First-principles data

[PBE] tungsten disilicide (WSi2), film with its surfaces parallel to the (001) planes, ~12 Å thick, outermost Si replaced by As: mean NN distance = 2.634 Å, vertical distance between the top and bottom atoms = 10.90 Å, d_NN between a substituted site and the rest of the film = 2.755 Å